First-principles data

With ωB97M-V without VV10//ωB97X-D3(BJ), we obtain for gaseous SiHClI (name: chloroiodosilyl radical) (remark: not checked against measurements) a mean static electronic polarizability of 11.8 Å³.
With ωB97M-V without VV10//ωB97X-D3(BJ), we obtain for gaseous GaEt (name: ethylgallium) (remark: not checked against measurements) a mean static electronic polarizability of 9.90 Å³.